Calculated properties

- Fe5Ta4Sc (101) in P4/mmm, No. 123, slab thickness = 8.9 Å: r²SCAN net spin moment 0.72 μB/atom
- VMnKF6 (11-20) in P312, No. 149, slab thickness = 8.2 Å: WC net spin moment 0.78 μB/atom
- Au2Tm in I4/mmm, No. 139: PBEsol net spin moment 0.48 μB/atom
- AlCuFe (100) in P4/nmm, No. 129, slab thickness = 7.3 Å: rVV10 net spin moment 0.78 μB/atom
- AlCoMn2 (110) in P4mm, No. 99, slab thickness = 6.0 Å: PBEsol (remark: doubtful: a reported test of magnetic order or of stability may not show what is said of it) net spin moment 0.24 μB/atom
- HfTaMnAu9 in I4/mmm: N12 net spin moment 0.36 μB/atom
- Fe5VC2 in P2_1, No. 4: r²SCAN (remark: doubtful) net spin moment 1.36 μB/atom
- FeBaP (100) in P4/nmm, No. 129, slab thickness = 5.7 Å: TM net spin moment 0.78 μB/atom
- PuRu in Pm-3m, (110) surface, 4.7 Å film: WC (remark: doubtful) net spin moment 2.22 μB/atom
- LaMnO3 in R-3c: HSE06 net spin moment 0.80 μB/atom
- GaCoRhNb (110) in F-43m, No. 216, slab thickness = 4.3 Å: BEEF-vdW net spin moment 0.00 μB/atom
- Ag3Ni5 in Cmmm, No. 65: vdW-DF-C09 net spin moment 0.26 μB/atom
- NiCo2 in I4_1/amd, No. 141: r²SCAN net spin moment 1.43 μB/atom
- NiCo2Fe3Ge3 in Amm2, No. 38: HSE06 net spin moment 1.21 μB/atom
- Fe2CaSiP (100) in I4mm, No. 107, slab thickness = 5.8 Å: WC net spin moment 0.52 μB/atom
- RhVSb (110) in F-43m, No. 216, slab thickness = 4.2 Å: r²SCAN net spin moment 0.49 μB/atom
- MoFe2Pt3 in P4/mmm, (110) surface, 3.8 Å film: HSE06 net spin moment 1.26 μB/atom
- Cu6Ni5Rh (001) in P2/m, No. 10, slab thickness = 18.4 Å: HSE06 (remark: doubtful: the cells may be in different spin or electronic states, so their differences needn't come from the stated change) net spin moment 0.37 μB/atom
- Ce2Li3C4O12F in P6_3/mmc, No. 194: r²SCAN net spin moment 0.09 μB/atom
- AuNi, film, in (001) orientation,, ~14 Å thick, outermost Au replaced by Pd: MS0 net spin moment 0.48 μB/atom
- NiPt3 (110) in Pmmm, No. 47, slab thickness = 6.6 Å: HSE12 net spin moment 0.70 μB/atom
- ScGdGe (100) in I4/mmm, No. 139, slab thickness = 6.3 Å: HSE12s net spin moment 2.83 μB/atom
- FeNaO6I (11-20) in P312, No. 149, slab thickness = 5.0 Å: HSE06 net spin moment 0.44 μB/atom
- VPtSSe3 in Cm, sheet, 2 layers: LDA net spin moment 0.14 μB/atom